Calculated properties

hydroxylated MgO(111), with 13.1 bridging OH per nm², band of the bend of OH bonded to three Mg (mixed with the bend of OH bonded to Hf and three Mg; the 4th highest in wavenumber of 4 such; 6 modes per cell) at the reacting site after the step O-H* + Hf(NMe2)4 → O-Hf(NMe2)3* + HNMe2, A_cell = 0.9 nm² by DFT (PBEsol) (remark: not checked against measurements; the product may have lower forms; less sure, as it couples to atoms that were held) → IIR per cell (E ⊥ surface) 24 km/mol
bare ruthenium (0001) substrate, band of the twist of CH2 bonded to C and three Ru (one mode per cell) at the reacting site before the step ZnEt* → Zn* + Et* (earlier: ZnEt2 dissociates at its bond to Et), A_cell = 1.0 nm² by rev-vdW-DF2 (remark: not checked against measurements) → IIR per cell (E ⊥ surface) 0.0 km/mol
bare iridium (111) substrate, band of the Hf-Cl stretch of Cl bonded to Hf and Ir (one mode per cell) at the reacting site after the step HfCl4 → HfCl3* + Cl*, A_cell = 1.0 nm² by r2SCAN+rVV10 (remark: not checked against measurements; the product may have lower forms) → IIR per cell (E ⊥ surface) 0.6 km/mol
Si(001)-2×1 surface without adsorbates, band of the umbrella of CH3 bonded to Si (one mode per cell) at the reacting site after the step SiH3CH3(g) → SiH2CH3* + H* (at neighbouring atoms of two dimers in one row (bare Ge and bare Ge)), A_cell = 2.4 nm² by rev-vdW-DF2 (remark: not checked against measurements; the product may have lower forms) → IIR per cell (E ⊥ surface) 2.1 km/mol
amorphous InGaZnO4 with a surface OH density of 6.9 nm⁻², band of the Ga-O stretch of OH bonded to Ga (the higher in wavenumber of 2 such; one mode per cell) at the reacting site before the step O-ZrCl3* + H2O → O-ZrCl2(OH)* + HCl (earlier: ZrCl4 binds at O-H and loses Cl as HCl), A_cell = 1.2 nm² by r2SCAN+rVV10 (remark: not checked against measurements; one small patch, and a learned potential made the glass; other bonds also changed, which the equation doesn't show) → IIR per cell (E ⊥ surface) 3.0 km/mol
bare Mo(110), band of the Si-H stretch of SiH bonded to three Mo (one mode per cell) at the reacting site after the step SiH3(NiPr2) → SiH3* + NiPr2*, 1.1 nm² cell by rev-vdW-DF2 (remark: not checked against measurements; the product may have lower forms) → IIR per cell (E ⊥ surface) 30 km/mol
α-cristobalite SiO2(101) surface with 4.9 single silanol groups per nm², band of the O-H stretch of weakly hydrogen-bonded OH bonded to Si (the higher in wavenumber of 2 such; 2 modes per cell) at the reacting site before the step O-SiMe3* + HfCl4 → O-HfCl3* + SiMe3Cl (earlier: SiMe3(NMe2) binds at O-H and loses NMe2 as HNMe2), A_cell = 1.6 nm² by DFT (PBEsol) (remark: not checked against measurements; rough, from few k-points) → IR intensity per cell summed over both in-plane directions 880 km/mol
Si0.5Ge0.5(100), with OH on each dimer's Si and H on its Ge, on alternate sides of the row, band of the Si-O stretch of O bonded to Mo and Si (mixed with the Mo-O stretch of O bonded to Mo and Si; bend of GeH bonded to three Si; one mode per cell) at the reacting site after the step O-H* + MoO2Cl2 → O-MoO2Cl* + HCl, 1.2 nm² cell by rev-vdW-DF2 (remark: not checked against measurements; one random arrangement of the alloy; the product may have lower forms) → IIR per cell (E ⊥ surface) 0.1 km/mol
H-covered Ge(001)-2×1, band of the wag of GeH2 bonded to two Ge (mixed with the twist of GeH2 bonded to two Ge; 2 modes per cell) at the reacting site before the step H* + H* → H2(g) (with both atoms from the first of two neighbouring top atoms that aren't dimerised (GeH-H and GeH-H); each site atom also has an outer H), 2.6 nm² cell by rev-vdW-DF2 (remark: not checked against measurements) → IIR per cell (E ⊥ surface) 0.0 km/mol
bare Al(111), band of the Al-N stretch of N bonded to Al and two C (mixed with the symmetric N-C stretch of CH3 bonded to N; one mode per cell) at the reacting site after the step Hf(NMe2)4 → Hf(NMe2)3* + NMe2*, 1.1 nm² cell by r2SCAN+rVV10 (remark: not checked against measurements; the product may have lower forms) → IIR per cell (E ⊥ surface) 2.6 km/mol
β-Si3N4(0001) covered with NH2 (6.0 nm⁻²) and NH (6.0 nm⁻²), band of the symmetric Si-N stretch of N bonded to Hf and two Si (mixed with the Si-N stretch of NH bonded to Hf and Si; one mode per cell) at the reacting site after the step N-H* + N-Hf(NH2)3* → (N)2Hf(NH2)2* + NH3 (earlier: HfCl4 binds at N-H and loses Cl as HCl, then NH3 replaces the grafted group's Cl with NH2, releasing HCl (three times)), A_cell = 1.5 nm² by DFT (PBEsol) (remark: not checked against measurements; the product may have lower forms) → IIR per cell (E ⊥ surface) 3.4 km/mol
AlN(10-10) fully covered with Al–OH and N–H groups (one adsorbate per top-layer Al or N), band of the bend of OH bonded to Al (mixed with the Al-O stretch of OH bonded to Al; one mode per cell) at the reacting site after the step O-H* + SiMe3(NMe2) → O-SiMe3* + HNMe2, A_cell = 0.9 nm² by DFT (PBEsol) (remark: not checked against measurements; the product may have lower forms; rough, from few k-points) → IR intensity per cell summed over both in-plane directions 110 km/mol
adsorbate-free Cu2O(111), band of the Hf-Cl stretch of Cl bonded to Hf (mixed with the Cu-O stretch of O bonded to three Cu and Hf; one mode per cell) at the reacting site after the step HfCl4 → HfCl3* + Cl*, A_cell = 1.2 nm² by DFT (PBEsol) (remark: not checked against measurements; another termination may be more stable; the product may have lower forms; less sure, as it couples to atoms that were held) → IIR per cell (E ⊥ surface) 47 km/mol
4H-SiC(0001) surface with each topmost Si atom terminated by one OH group, band of the Si-O stretch of OH bonded to Si (3 modes per cell) at the reacting site before the step O-H* + SiMe3(NMe2) → O-SiMe3* + HNMe2, A_cell = 1.0 nm² by rev-vdW-DF2 (remark: not checked against measurements; an idealized termination) → IIR per cell (E ⊥ surface) 89 km/mol
bare copper (111) substrate, band of the skeletal bend at C bonded to Mo and O (mixed with the skeletal bend at Mo bonded to five C and four Cu; the 2nd highest in wavenumber of 3 such; 4 modes per cell) at the reacting site after the step Mo(CO)6 → Mo(CO)5* + CO*, A_cell = 0.9 nm² by DFT (PBEsol) (remark: not checked against measurements; the product may have lower forms) → IIR per cell (E ⊥ surface) 3.2 km/mol
amorphous HfO2 with a surface OH density of 6.7 nm⁻², band of the antisymmetric Hf-O stretch of OH bonded to two Hf (mixed with the Hf-O stretch of O bonded to two Hf; the lower in wavenumber of 2 such; 2 modes per cell) at the reacting site after the step O-HfCl3* + H2O → O-HfCl2(OH)* + HCl (earlier: HfCl4 binds at O-H and loses Cl as HCl), A_cell = 1.2 nm² by r2SCAN+rVV10 (remark: not checked against measurements; one small patch, and a learned potential made the glass; the product may have lower forms; less sure, as it couples to atoms that were held) → IIR per cell (E ⊥ surface) 2.6 km/mol
bare InP(110), band of the antisymmetric N-C stretch of CH3 bonded to N (one mode per cell) at the reacting site after the step SiMe3(NMe2) → SiMe3* + NMe2*, 1.5 nm² cell by DFT (PBEsol) (remark: not checked against measurements; the product may have lower forms) → IIR per cell (E ⊥ surface) 2.5 km/mol
bare rhodium (111) substrate, band of the symmetric Mo-O stretch of O bonded to Mo and Rh (one mode per cell) at the reacting site before the step MoO2Cl* → MoO2* + Cl* (earlier: MoO2Cl2 dissociates at its bond to Cl), A_cell = 1.0 nm² by DFT (PBEsol) (remark: not checked against measurements) → IIR per cell (E ⊥ surface) 0.9 km/mol
hydroxylated α-Al2O3(0001) (15.3 bridging OH/nm²), band of the Mo-Cl stretch of Cl bonded to Mo (mixed with the skeletal bend at Mo bonded to three Cl and two O; the higher in wavenumber of 2 such; 2 modes per cell) at the reacting site after the step O-MoCl4* + H2O → O-MoCl3(OH)* + HCl (earlier: MoCl5 binds at O-H and loses Cl as HCl), A_cell = 1.4 nm² by rev-vdW-DF2 (remark: not checked against measurements; the product may have lower forms; less sure, as it couples to atoms that were held) → IIR per cell (E ⊥ surface) 4.0 km/mol